Computed values

We ran HSE06 (relaxed in HSE06) on oxygen vacancy in amorphous Ga–Zn–O (Ga:Zn = 1:1) (EF at CBM, ½O2 as reference state, 162-atom structure no. 3) (remark: a learned potential made the glass; not checked against measurements) and found that its lowest formation energy plus long-range migration barrier (charge +2) is 4.83 eV.
We ran HISS on interstitial hydrogen in low-density amorphous InGaZnO4 (4.75 g/cm³) (EF at CBM, ½H2 as reference state, 168-atom structure no. 3) (remark: a learned potential made the glass; the activation energy is too high, to judge by measurements) and found that its lowest formation energy plus long-range migration barrier (charge +1) is 0.99 eV.
We ran HSE06 (relaxed in HSE06) on interstitial H in amorphous Ga-Zn oxide (Ga:Zn = 2:1) (168-atom sample no. 4, Fermi level at the conduction band minimum, against ½H2) (remark: a learned potential made the glass; the activation energy is too high, to judge by measurements) and found that its lowest formation energy plus long-range migration barrier (charge +1) is 0.96 eV.
We ran DD-PBE0 on an O vacancy in amorphous In-Zn oxide (In:Zn = 1:5) (150-atom sample no. 6, Fermi level at the conduction band minimum, against ½O2) (remark: a learned potential made the glass; not checked against measurements) and found that its lowest formation energy plus long-range migration barrier (charge +2) is 3.73 eV.
When H_i in a-In-Ga-Zn-O (In:Ga:Zn = 1:4:1) (sample mean, EF at the conduction-band edge, referenced to ½H2) is calculated with DD-PBE0 (remark: a learned potential made the glass; the activation energy is too high, to judge by measurements), the lowest formation energy plus long-range migration barrier (charge +1) is 1.25 eV.
We ran HSE06 on interstitial hydrogen in amorphous indium gallium oxide (In:Ga = 1:5) (EF at CBM, ½H2 as reference state, 180-atom structure no. 3) (remark: a learned potential made the glass; the activation energy is too high, to judge by measurements) and found that its lowest formation energy plus long-range migration barrier (charge +1) is 0.71 eV.
When oxygen vacancy in amorphous In–Zn–O (In:Zn = 2:1) (EF at CBM, ½O2 as reference state, 168-atom structure no. 1) is calculated with HSE06 (remark: a learned potential made the glass; not checked against measurements), the lowest formation energy plus long-range migration barrier (charge +2) is 2.19 eV.
When interstitial H in amorphous Ga2O3 (180-atom sample no. 4, Fermi level at the conduction band minimum, against ½H2) is calculated with r²SCAN (remark: a learned potential made the glass; the activation energy is too high, to judge by measurements), the lowest formation energy plus long-range migration barrier (charge +1) is 1.00 eV.